gas-phase dissociative ionization e⁻ + TaEtCl4 → TaEtCl3 + Cl⁺ + 2 e⁻
functional: ωB97M-V//ωB97X-D3(BJ)
remark: not checked against measurements
thermochemical threshold energy at 0 K: 16.77 eV

amorphous InGaZnO4 generated with a cooling rate of 3 K/ps, In atom (with a share of the trapped electrons; neighbours O at 2.06, 2.12, 2.46 and 2.51 Å; nearest metal In at 2.96 Å; 1.78 Å from the defect) at an O vacancy (charge 0; the missing O was bonded to 2 In and 1 Zn; nearest metals In at 1.8 Å, In at 1.9 Å, Zn at 2.0 Å, Ga at 3.0 Å and Zn at 3.4 Å)
functional: LAK ΔSCF on r2SCAN geometries
remark: not checked against measurements; a learned potential made the glass
core-level In 3d binding-energy shift (relative to its element's mean in the defect-free film): -0.36 eV

α-cristobalite SiO2(101) with 4.9 single silanols per nm², reaction O-Mo(NtBu)2(NMe2)* + NH3 → O-Mo(NtBu)2(NH2)* + HNMe2 (co-reactant's ligand exchange; following O-H* + Mo(NtBu)2(NMe2)2 → O-Mo(NtBu)2(NMe2)* + HNMe2; the grafted Mo is bonded to one O of the surface), 1.63 nm² cell
functional: r2SCAN+rVV10
H-N distance at the transition state (a bond that the reaction forms): 1.33 Å
Mo-N distance at the transition state (a bond that the reaction forms): 2.22 Å
N-H distance at the transition state (a bond that the reaction breaks): 1.24 Å
Mo-N distance at the transition state (a bond that the reaction breaks): 2.19 Å
lower bound on the transition state's imaginary frequency: 1136 cm-1

Cl-transfer step from adsorbed RuCl(CO)3 to the Ru(0001) surface, RuCl(CO)3* → Ru(CO)3* + Cl*
functional: rev-vdW-DF2
Ru-Cl distance in the transition state (breaking bond): 2.61 Å
magnitude of the transition state's imaginary frequency (rigid slab): 22 cm-1
net Bader charge on the adsorbate in the transition state: -1.16 e
zero-point correction to the forward barrier: -0.01 eV

cubic NiAl (space group Pm-3m, cubic), site-exchange disorder, long-range order parameter 0.75, where 1 is ordered and 0 random
functional: r2SCAN on PBEsol geometries
rough share of the projected density of states at the Fermi level (on Ni): 92 %
rough share of the projected density of states at the Fermi level (on Al): 8 %

monoclinic HfO2 (space group P21/c), N on O's site, in its lowest form at each charge
functional: DFT (r2SCAN)
remark: the supercell may bias an open shell's anisotropy; not checked against measurements
lowest principal value of the elastic dipole (positive if it expands the crystal) (charge +4, Fermi level at the valence band top): 3.0 eV
middle principal value of the elastic dipole (positive if it expands the crystal) (charge +4, Fermi level at the valence band top): 13.5 eV
highest principal value of the elastic dipole (positive if it expands the crystal) (charge +4, Fermi level at the valence band top): 17.5 eV

Ir(111), with a quarter layer of O in fcc hollows (2×2), C atom (bonded to 2 C and N, and to Ir of the surface) of intact adsorbed aniline, coverage 0.98 per nm²
functional: PBEsol ΔSCF on r2SCAN+rVV10 geometries
remark: its lab check passed, but had no case like this; a bond of the surface opens
core-level C 1s binding energy (from the Fermi level, calibrated to one measured line): 285.85 eV

Ag (space group Fm-3m), Hf on Ag's site at the intrinsic stacking fault on (111)
functional: r2SCAN (VASP)
Bader charge of Hf (on the site nearest the fault plane): 1.6 e
shortest Hf-Ag distance (on the site nearest the fault plane): 2.909 Å
displacement of Hf off its site (on the site nearest the fault plane): 0.00 Å
Bader charge of Hf (far from the fault): 1.6 e
shortest Hf-Ag distance (far from the fault): 2.911 Å
displacement of Hf off its site (far from the fault): 0.00 Å

F adsorbed on clean RuAl(110), coverage 8.0 nm⁻², reaction HF(g) → F(surface) + 1/2 H2(g), 1.00 nm² cell
functional: rev-vdW-DF2//r2SCAN+rVV10
remark: r2SCAN+rVV10 missed its lab check; a rebuilt layer, which a real surface needn't reach; r2SCAN+rVV10's magnetism here may be an artefact
mean reaction energy (from zero up to this coverage): -1.37 eV

freestanding ZrO2 membrane with (101) faces and 8 cation layers, derived from the polar oIII polymorph (Pca2_1), polar axis c, in-plane lattice relaxed, with areas as cut, bare, faces named by its polarization as cut
functional: PBEsol on r2SCAN+rVV10 geometries
remark: not checked against measurements; the film left that phase as it relaxed, and what it became depends on the search
excess energy per surface area (mean of both faces, relative to the crystal): 1.664 J/m²
energy relative to the bulk monoclinic (P21/c) phase: 533.6 meV per cation
vacuum level at the polarization's positive face minus that at its negative face: -0.95 eV

Br atom elimination from ZrClBr upon gas-phase electron capture to leave the ZrCl⁻ anion
functional: PBE0-D3(BJ)//ωB97X-D3(BJ)
remark: not checked against measurements
thermochemical threshold energy at 0 K: 3.68 eV

HfO2 on Si(001) with an interfacial SiO2 layer, Si atom (bonded to 1 O at 1.65 Å, 1 Br at 2.24 Å and 2 Si at 2.29 to 2.31 Å; bonded to the added Br; 0.8 Å into the Si from the Si/SiO2 interface at the channel's upper face) at a Si dangling bond (backed by two Si and one O) with added Br (charge 0; 0.2 Å into the Si from the Si/SiO2 interface at the channel's upper face) in a stack
functional: PBEsol ΔSCF on HSE06 geometries
remark: atoms' shifts narrowly missed their lab check; one small model of the interface; the frozen core made Si's shifts 12% too large in test molecules
core-level Si 2p binding-energy shift (relative to the mean line inside the Si without the defect): 1.42 eV
initial-state part of the Si 2p shift (relative to the mean line inside the Si without the defect): 0.94 eV
final-state (screening) part of the Si 2p shift (relative to the mean line inside the Si without the defect): 0.48 eV

hydroxylated bixbyite In2O3(111) with 3.4×10¹⁴ cm⁻² bridging OH groups, reaction O-H* + In(acac)3 → O-In(acac)2* + Hacac (first ligand exchange), 1.78 nm² cell
functional: r2SCAN+rVV10
remark: this method missed its lab check on barriers
overall barrier (largest rise from any state to a later one, desorption included): 1.63 eV

BaTiO3 perovskite, (110) film at +2% biaxial strain, space group Cm, pseudocubic axes a ≤ b
functional: PBEsol on r2SCAN+rVV10 geometries
remark: this method missed its lab check
optical permittivity along a: 5.70
optical permittivity along b: 5.70
optical permittivity along c: 5.51

strontium–zirconium neutral-atom pair in isolation, lowest electronic state found, head-on collision, by centre-of-mass energy
functional: scalar-relativistic MP2
remark: not checked against measurements
distance of closest approach (at 3 eV): 2.034 Å
distance of closest approach (at 10 eV): 1.761 Å
distance of closest approach (at 30 eV): 1.480 Å
distance of closest approach (at 100 eV): 1.178 Å
distance of closest approach (at 300 eV): 0.910 Å
distance of closest approach (at 1000 eV): 0.645 Å

trigonal Ta2N (space group P-31m, trigonal), F_i diffusion, at the highest saddle for diffusion in three dimensions, F next to 4 Ta and 3 N
functional: DFT (r2SCAN)
vibrational energy ħω of F in the fixed host (lower of two modes across the path): 72 meV
vibrational energy ħω of F in the fixed host (higher of two modes across the path): 74 meV

Ca/Ti co-substituted AlN in the layered hexagonal phase, kept flat, with cation-site fractions of 25% and 25%, respectively, stress-free, one quasi-random Al24Ca12Ti12N48 cell
functional: DFT (r2SCAN)
remark: not checked against measurements
energy relative to the wurtzite phase: 147.4 meV per formula unit

interstitial C at the Σ3 (112)[1-10] symmetric tilt grain boundary in L12 Al3Sc, 0.61 solute atoms per nm²
functional: DFT (r2SCAN)
shortest C-Al distance: 1.98 Å
shortest C-Sc distance: 2.18 Å
expansion normal to the boundary, relative to the clean one: 0.01 Å

clean W(110) surface, reaction Mo(NtBu)2(NMe2)2 → Mo(NtBu)2(NMe2)* + NMe2* (Mo(NtBu)2(NMe2)2 = bis(tert-butylimido)bis(dimethylamido)molybdenum) at a full inhibitor layer of (dimethylamino)trimethylsilane (bound by SiMe3(NMe2) → SiC5H14N* + ½ H2; 2.0 per nm²), less one molecule per cell,, 1.48 nm² cell
functional: rev-vdW-DF2//r2SCAN+rVV10
remark: not checked against measurements; the inhibitors move aside, over an unknown barrier
reaction energy (from the separated reactants to the adsorbed products): -2.92 eV

β-Ga2O3 (space group C2/m, monoclinic), Ge_Ga-V_Ga pair, in its lowest form at each charge
functional: hybrid DFT (HSE06)
remark: not checked against measurements
relaxation volume (charge 0): -6.1 Å³

N on O's site in amorphous In-Ga-Zn oxide (In:Ga:Zn = 1:2:1), at an O site originally bonded to Ga at 1.84 Å, Ga at 1.87 Å, Zn at 2.33 Å
functional: HSE06 (relaxed in HSE06)
remark: a learned potential made the glass; not checked against measurements, and a related check on crystals missed; one site in one model
reaction energy of filling the O vacancy (negative if favourable) (from ½N2, charge 0 when empty and -1 when filled, Fermi level at the conduction band minimum): 0.36 eV
reaction energy of filling the O vacancy (negative if favourable) (from ½N2, charge +2 when empty and -1 when filled, Fermi level at the conduction band minimum): 0.17 eV

cubic Y2O3, As_Y center, on the 8a site with 6 O neighbours at a mean 2.28 Å
functional: DD-RSH-CAM
highest stable charge: 2 e
lowest stable charge: -2 e

orthorhombic TiSi2 (space group Fddd, orthorhombic), Pd_Ti center, rich limits set by the pure elements or spontaneous vacancies, ignoring other compounds
functional: DFT (r2SCAN)
remark: not checked against measurements
solution energy (Ti-rich, Pd from bulk Pd): 1.70 eV
solution energy (Si-rich, Pd from bulk Pd): 0.11 eV

4H-SiC, F_C-N_C pair, 4H polytype, charge 0, C1 symmetry, atom: the defect's N, with 3 Si as neighbours
functional: DFT (r2SCAN)
on-site force constant (stiffest axis, with all other atoms held): 34.0 eV/Å²
on-site force constant (middle axis, with all other atoms held): 26.4 eV/Å²
on-site force constant (softest axis, with all other atoms held): 13.2 eV/Å²

(0001) LaF3 surface, reaction La* + 3 F* + 3 Si(CH3)3(OCH3)(g) → La vacancy + La(OCH3)3(g) + 3 SiF(CH3)3(g) at a top La atom (originally bonded to 9 F), 1.33 nm² cell
functional: rev-vdW-DF2//r2SCAN+rVV10
remark: r2SCAN+rVV10 missed its lab check on which materials etch
overall reaction energy per atom removed: 5.70 eV

gas-phase reaction SeH(SiH3) → SeH + SiH3
functional: r2SCAN-D4//PBE0-D3(BJ)
bond dissociation enthalpy at 298 K: 306.3 kJ/mol

amorphous 5:1:6 indium-gallium-zinc oxide, In atom (bonded to 5 O; 2.72 Å from the defect) at interstitial H (charge +1; as a hydroxyl; nearest metals Zn at 2.5 Å, In at 2.6 Å, In at 2.7 Å, In at 3.1 Å and Ga at 3.2 Å)
functional: DFT (r2SCAN)
remark: not checked against measurements; a learned potential made the glass; without the cell's charged background, about 0.2 eV higher per unit of positive charge; with the core hole its sign may differ
initial-state In 1s binding-energy shift (relative to its element's mean in the defect-free film): -0.14 eV
initial-state In 1s binding-energy shift (relative to the same atom without the defect): 0.28 eV

zircon-type HfSiO4, V_Si center, charge -3, spin 1/2, about Cs symmetry, nucleus: O with 1 Si at 1.62 Å and 2 Hf at 2.26 Å, 2.22 Å from the atom with the most spin
functional: r2SCAN on HSE06 geometries
remark: this charge is never the stable one
quadrupole coupling eQVzz/h of ¹⁷O: -3.82 MHz
net spin on the atom (in its Voronoi cell): 0.086 electrons

β-Si3N4, Si_i center, net spin 1 μB at charge -3 and 0 μB at charge -4, in a metastable form at charge -3
functional: DD-r2SCAN
remark: an unsure charge correction
mass-weighted displacement ΔQ between the charge states (-3/-4): 1.88 amu^½ Å
largest displacement of an atom between the charge states (-3/-4): 0.20 Å

gaseous Ru(allyl)2, name: bis(allyl)ruthenium
functional: ωB97M-V without VV10//ωB97X-D3(BJ)
remark: not checked against measurements; a ground state's spin is unsure
mean static electronic polarizability: 16.3 Å³

loss of one H from BHOC(CF3)(CHC(CF3)(O))* to form BOC(CF3)(CHC(CF3)(O))* and H* on rhodium (111)
functional: harmonic transition-state theory on rev-vdW-DF2
remark: this method missed its lab check on barriers
log10 of the backward rate constant in s⁻¹ (300 °C, per site at unit coverages): 12.1

oxygen vacancy near the a-Al2O3/a-InGa3Zn2O8 interface, 1.1 Å into the amorphous InGa3Zn2O8 from interface 1, total charge +2, reaction: H in the O vacancy + H on a nearby anion → the vacancy + H2
functional: r2SCAN + harmonic transition-state theory
remark: one path at one site in one model; the reactants have a lower arrangement; only H's modes are counted; no tunnelling; not checked against measurements
kinetic isotope effect on the forward rate, hydrogen over deuterium (at 125 °C): 2.7
kinetic isotope effect on the forward rate, hydrogen over deuterium (at 400 °C): 2.0